Computed values

LAK + Boltzmann transport with a constant mean free path gives NbNiP₂ (space group Pnma) (r2SCAN structure, axes b < a < c) (remark: not checked against measurements) a transverse orbital magnetoresistance Δρ/ρ at Bλ = 100 T nm (averaged over three axes) of 2.3 %, a transverse orbital magnetoresistance Δρ/ρ at Bλ = 1000 T nm (averaged over three axes) of 60 %, an orbital contribution to the longitudinal magnetoresistance at Bλ = 100 T nm, averaged over x, y and z of 0.88 % and an orbital contribution to the longitudinal magnetoresistance at Bλ = 1000 T nm, averaged over x, y and z of 20 %.
r2SCAN+rVV10 predicts that the etch step (*O)2Si(OH)2 + HF(g) → (*O)2SiF(OH) + H2O(g) (HF replacing OH, with a neighbouring group of the surface as the proton's relay) on amorphous SiO₂ with an OH coverage of 4.1 nm⁻² (at a site where one Si atom starts bonded to O at 1.60, O at 1.63, O at 1.64, O at 1.64 Å, 1.45 nm² cell) (remark: this method missed its lab check on barriers; one patch of a glass that a learned potential made; one site of one small amorphous model; the surface is metastable, as it has a lower form) has an energy barrier from the adsorbed state of 0.84 eV, an energy of the TS referenced to the separated reactants of 0.06 eV and an Ea,rev (from the adsorbed products) of 0.46 eV.
r2SCAN+rVV10 predicts that Pca2₁ HfO₂ with 3.12% Ba on cation sites, compensated by vacancies on 1.56% of O sites (clamped to the polar phase's (111) plane at -3% biaxial strain, in its own lowest orientation, one quasi-random Hf31BaO63 cell) (remark: not checked against measurements) has a pseudocubic short-axis length of 4.965 Å, a length of the middle pseudocubic axis of 5.014 Å and a max(apc, bpc, cpc) of 5.184 Å.
B2GP-PLYP-D3(BJ)//ωB97X-D3(BJ) gives the gas-phase dissociative electron attachment e⁻ + Mo(NtBu)F2 → Mo(NtBu)F⁻ + F (remark: not checked against measurements; spin-contaminated) a thermochemical threshold at 0 K of 4.15 eV.
scalar-relativistic r2SCAN gives the sulfur–yttrium neutral-atom pair in isolation (lowest electronic state found, relative to the separate atoms) (remark: not checked against measurements) a potential energy of interaction with the atoms 0.2 Å apart of 11388.7 eV, a potential energy of interaction with the atoms 0.25 Å apart of 6973.5 eV, a potential energy of interaction with the atoms 0.3 Å apart of 4551.1 eV, a potential energy of interaction with the atoms 0.35 Å apart of 3147.0 eV, a potential energy of interaction with the atoms 0.4 Å apart of 2273.2 eV and a potential energy of interaction with the atoms 0.45 Å apart of 1652.5 eV.
HISS + one-dimensional multiphonon theory with HSE06 coupling predicts that interstitial Ru in monoclinic HfO2 (space group P21/c) (net spin 1 μB at charge +3 and 2 μB at charge +2) (remark: a lower electronic state was found; the spin is unsure; the host also self-traps holes; the repulsion is overstated; depends on where the coupling is taken; such values missed their lab check badly, and real capture can be far faster) has a hole capture cross section by direct multiphonon emission at room temperature for the defect in charge state +2 of 3.7e-22 cm².
DFT (r2SCAN) gives an H atom (of a hydroxyl; nearest O at 0.976 and 2.19 Å; its O has Ga at 1.95 Å (which has 4 O), Ga at 1.95 Å (5 O)) at interstitial H (charge -1; as a hydroxyl; nearest metals Ga at 2.4 Å, Ga at 2.5 Å, Zn at 2.8 Å, Ga at 2.9 Å and Ga at 3.1 Å) in InGaZnO₄ in the amorphous phase (remark: such values missed their lab check, which had only other elements; a learned potential made the glass; metals trap two of the electrons, and in HSE06 such forms are almost never as stable as charge +1) a ²H quadrupolar coupling constant (C_Q) of 0.266 MHz and an electric field gradient asymmetry parameter of 0.09.
DFT (r2SCAN) predicts that the Nᵢ defect in CuAl (space group C2/m) (cell with β = 125°) (remark: not checked against measurements) has a formation energy relative to the most stable N site in the extreme Cu-rich limit, where a native defect has zero formation energy of 0.01 eV, a formation energy relative to the most stable N site in the extreme Al-rich limit, where a native defect has zero formation energy of 0.46 eV and a relative formation energy of N (most stable site = 0) at chemical potentials midway between the two limits of 0.24 eV.
hybrid DFT (HSE06) predicts that oxygen vacancy in amorphous In–Ga–Zn–O (In:Ga:Zn = 1:3:6) (mean over 3 sites with 4 Zn around the O site, Fermi level at the conduction band minimum, against ½O2) (remark: a learned potential made the glass; not checked against measurements) has an E^f (q = +2) of 4.66 eV.
HISS gives missing O atom near the interface of amorphous SiO₂ with amorphous InGaZnO₄ (0.1 Å into the amorphous SiO2 from interface 2, at a site bonded to 2 In + 1 Si, Fermi level at the VBM of amorphous InGaZnO4, against O2 molecules) (remark: one site in one model; a nearby site is lower; a lower state of another sort isn't counted; not checked against measurements) a defect formation energy E_f for q = +2 of -0.15 eV.
RPBE predicts that a 2-atom Sn cluster on bare θ-TaN(0001), ending in Ta (lowest form found, unreacted with the surface) (remark: the same calculation in r2SCAN+rVV10 missed its lab check; a cluster fell apart in this method) has a cluster binding energy per atom vs. separated adatoms on the surface (positive = bound) of 0.14 eV, an energy cost of splitting off one atom as an isolated adatom of 0.28 eV and an Eb = (E_slab + n E_atom − E_cluster/slab)/n of 4.11 eV.
optB88-vdW//rev-vdW-DF2 gives CH₃C(N)NC(CH₂)O* + O* → CH₃C(N)NC(CH)O* + OH* on Cu(111) (remark: the same calculation in rev-vdW-DF2 missed its lab check) an activation energy Ea (reference: reactants adsorbed separately) of 1.26 eV.
HSE06 ΔSCF on r2SCAN+rVV10 geometries predicts that an F atom (in CHF2; bonded to C; one of 2 alike) of reacted CF2 (turned into CH2F2O (with H2O from the slab, with no bond to the surface)) on amorphous Al₂O₃ with 7.2 OH groups/nm² (coverage 0.90 per nm²) (remark: not checked against measurements; one small patch, and a learned potential made the glass; the surface is metastable, as it has a lower form; other products may be lower) has a ΔEB(F 1s) relative to C-bonded F in CF₂ gas of -2.00 eV.
r2SCAN+rVV10 predicts that the reaction Hf(NMe2)4 → C8H23HfN4* + H* (by C-H scission; Hf(NMe2)4 = tetrakis(dimethylamido)hafnium) at a full inhibitor layer of iodoethane (bound by EtI → C2H4* + I* + ½ H2; 2.5 per nm²) on pristine Ru(0001) (1.57 nm² cell) has a q_Bader of the reacting Ru atom at the transition state of 0.03 e, a q_Bader of the reacting C atom at the transition state of 0.58 e and a q_Bader of the reacting H atom at the transition state of -0.20 e.
a mean-field microkinetic model on RPBE//rev-vdW-DF2 (worse than guessing on published processes) gives the RhCl₃/SiH₃N(CH₃)₂ thermal ALD process for RhSi on Si-terminated RhSi(011) (MnP type, b < a < c setting) (doses: 10 Pa for 2 s then 100 Pa for 10 s, with 5 s purges) (remark: this model missed its lab check; growth from the precursor alone may be false; some by-products' volatility is assumed; saturation is unsure, as dense layers rebuild the surface; unlimited, CVD-like growth from an endless supply of gas; the amount may depend on the film's assumed reach) a net per-cycle Rh growth at 100 °C of 8.5 atoms/nm² and a net per-cycle Si growth at 100 °C of 11 atoms/nm².
LAK + Landauer transport predicts that the Σ51 (117)[1-10] symmetric tilt grain boundary in fcc Al (remark: the same calculation in r2SCAN missed its lab check) has a resistance-area product of 0.322 fΩ m², an electron reflection coefficient R (mean) of 31.6 % and a Landauer conductance divided by cross-sectional area of 0.9792 ×10¹⁵ S/m².
transition-state theory on HSE06-D3(BJ)//r2SCAN+rVV10 gives the reaction N-H* + SiH3(NSi2H6) → N-SiH3* + disilazane (first ligand exchange) on β-Si3N4(0001) with 6.0 NH2 and 6.0 NH per nm² (1.50 nm² cell) (remark: r2SCAN+rVV10 missed its lab check on barriers; a higher saddle may lie on the way; a lower path may exist) a log10 of the surface reaction rate constant in s⁻¹, starting from the adsorbed state, at 300 °C of 3.9 and a log10 of the surface reaction rate constant in s⁻¹, starting from the adsorbed state, at 400 °C of 5.0.
scalar-relativistic LDA predicts that the argon–nickel neutral-atom pair in isolation (lowest electronic state found, relative to the separate atoms) (remark: not checked against measurements) has a potential energy of interaction with the atoms 1.8 Å apart of -0.015 eV, a potential energy of interaction with the atoms 2 Å apart of -0.363 eV, a potential energy of interaction with the atoms 2.2 Å apart of -0.200 eV, a potential energy of interaction with the atoms 2.4 Å apart of -0.186 eV, a potential energy of interaction with the atoms 2.6 Å apart of -0.178 eV and a potential energy of interaction with the atoms 2.8 Å apart of -0.152 eV.
RPBE//rev-vdW-DF2 gives the reaction Ti(CH3CH(CH3)O)4* → Ti(CH3CH(CH3)O)3* + CH3CH(CH3)O* on Si-terminated C49-TiSi2(021) (axes a < c < b) a saddle-point energy with respect to the gaseous reactant of 0.87 eV.
transition-state theory on PBE0-D3(BJ) gives the gas-phase reaction ZnMe(OtBu) → ZnMe(OH) + Me2C=CH2 (remark: not checked against measurements) a common logarithm of the unimolecular rate coefficient in the high-pressure limit (s⁻¹), 200 °C of -13.6, a common logarithm of the unimolecular rate coefficient in the high-pressure limit (s⁻¹), 300 °C of -8.8 and a common logarithm of the unimolecular rate coefficient in the high-pressure limit (s⁻¹), 400 °C of -5.4.
HSE06 at r2SCAN's lattice predicts that C on O's site next to Mo on In's site in bixbyite In2O3 (space group Ia-3) (charge +3, C1 symmetry) has a C-O bond distance at the defect site of 1.302 Å.
HISS predicts that Rh on Si's site in zinc-blende SiGe (space group F-43m) (an ordered alloy, net spin 0 μB at charge +1 and 1 μB at charge 0) (remark: the same atoms are lower as another defect; such barriers missed their lab check, and real ones can be far lower) has a nonradiative electron capture barrier in the Marcus approximation, charge state +1 before capture of 0.57 eV and a Marcus activation energy for hole capture by the defect in charge state 0 of 0.27 eV.
RPBE ΔSCF on r2SCAN+rVV10 geometries gives a surface W atom (bonded to 3 N; 2.2 Å below the surface's top heavy atom; one of 16 alike) of bare tetragonal W2N(001), of the β-Mo2N type (remark: its lab check passed, but had no case like this; the surface is metastable, as it has a lower form; its calibration, in a metal, may not carry over) a binding energy of the W 4f7/2 photoemission line (zero at the Fermi level, calibrated using one measured line) of 31.77 eV.
r2SCAN+rVV10 gives HfI4 adsorbed on a full inhibitor layer of bis(dimethylamino)dimethylsilane (bound by SiMe2(NMe2)2 → SiC4H12N* + C2H6N*; 1.3 per nm²), less one molecule per cell, on pristine W(110) (1.48 nm² cell) (remark: not checked against measurements) an energy of molecular adsorption, with negative values meaning bound of -4.54 eV.
r2SCAN-D4//ωB97X-D3(BJ) predicts that gaseous SnCl3(NEt2) (name: trichloro(diethylamido)tin) (remark: not checked against measurements) has an IP_vert of 8.52 eV, a vertical electron affinity of 0.55 eV, an electron affinity E(optimized neutral) − E(optimized anion) of 2.05 eV and a negative-ion vertical detachment energy of 3.05 eV.
rev-vdW-DF2 on r2SCAN+rVV10 geometries predicts that one W atom on free-standing graphene with a Stone-Wales defect (remark: not checked against measurements) has a penetration barrier through the sheet from the landing site of 3.03 eV.
DFT (r2SCAN) gives Nᵢ–Sn_Si in diamond cubic silicon (charge -1, Cs symmetry, local vibrational mode: the highest of 3) an isotopic shift in harmonic frequency on replacing the defect's ¹⁴N with ¹⁵N of -24.6 cm^-1.
r2SCAN+rVV10 predicts that trimethyl(pyrrolidino)silane adsorbed on TiN(111), with a full layer of O in the places of the next N (coverage 1.08 per nm², intact) (remark: an idealized termination; a bond of the surface opens) has a deformation energy of the surface of 1.47 eV, a deformation energy of the adsorbate of 0.28 eV, an interaction energy between the deformed adsorbate and the deformed surface of -3.22 eV and an E_ads,nl (nonlocal dispersion part of the adsorption energy) of -0.56 eV.
transition-state theory on ωB97M-V//r2SCAN+rVV10 predicts that the reaction Mo(CO)6 → Mo(CO)5* + CO on H/4H-SiC(0001) (one H on every first-layer Si) (0.98 nm² cell, gas at 10 Pa) (remark: not checked against measurements; on the hexagonally stacked one of this polytype's two terraces) has an activation energy from the local Arrhenius slope for gaseous product desorption at 250 °C of 0.08 eV and a log10 of the rate coefficient for desorption of the gaseous product in s⁻¹ at 250 °C of 12.8.
r2SCAN+rVV10 gives tetrakis(dimethylamido)hafnium adsorbed on amorphous Ta₂O₅ with 4.7 OH/nm² (1.27 nm² cell) (remark: not checked against measurements; one patch of a glass that a learned potential made; the slab has a lower form) an energy of molecular adsorption, with negative values meaning bound of -2.21 eV.
DFT (PBEsol) gives the surface vacancy on fcc Ir(210) (ideal cut) (remark: the same calculation in r2SCAN missed its lab check on pure metals' adatoms; this ideal face wouldn't be stable in equilibrium) a migration barrier along [001] of 1.57 eV and a migration barrier perpendicular to [001] of 1.58 eV.
DD-RSH-CAM gives interstitial Ar in ZrO2 (space group Pca21) (remark: the carriers may be the host's own; a lower state may be missing; a charge may not be stable; this method missed its lab check) an acceptor ionization energy (0/-) of 5.37 eV, an E_CBM - E(0/-) of 1.09 eV, an E(-/2-) - E_VBM of 5.52 eV and an E_CBM - E(-/2-) of 0.95 eV.